r²SCAN+rVV10 run on ScSrTe4Y(1 0 0) in No. 10, terminated by a half layer of Sc over Te, from the bulk band edges finished: electron affinity χ = 3.5 eV
r²SCAN with HSE06 band edges run on clinobarylite (BaBe2O7Si2), silicon antisite on the beryllium site, in the growth limit that most favours this defect (remark: further charges may be stable) finished: defect formation energy at mid-gap = 0.44 eV
r²SCAN+U run on MnO5Se2 in No. 15 finished: calculated lowest direct bandgap = 2.82 eV
DFT-r2SCAN run on low quartz (O2Si), oxygen-site nitrogen adjacent to oxygen-site nitrogen (remark: the host may rearrange around N_O–N_O(+2)) finished: binding energy of the complex (isolated defects minus complex) for (N(O)–N(O))^•• formed from N(O)^• + N(O)^• = 1.43 eV
DFT-r2SCAN run on CaWB3 in P21/m, (100) surface, ending in half a plane of B over Ca and, on the other side, ending in half a plane of B over B finished: γ_avg = 1.90 J/m², mean tensile surface stress τ (in-plane average) = 2.1 N/m
r²SCAN with HSE06 band edges run on CuSe2Y in No. 10, selenium-site arsenic, Wyck. 2n, x/a = 0.26, y/b = 0.5, z/c = 0.17 (remark: further charges may be stable) finished: no. of unpaired e⁻ (charge 0) = 1, no. of unpaired e⁻ (charge -1) = 0.00
DFT-HSE06 run on C9H11ClCuN6(1 0 0) in No. 31, terminated by CuC3N2H3Cl over H, from the bulk band edges finished: electron affinity χ = 3.3 eV
r²SCAN+rVV10 run on laurionite-type BaHIO, self-trapped hole polaron finished: self-trapping energy EST = 0.57 eV, trap level above the valence band edge = 1.69 eV, energy cost of the lattice distortion = 1.12 eV, hopping energy barrier E_hop = 0.13 eV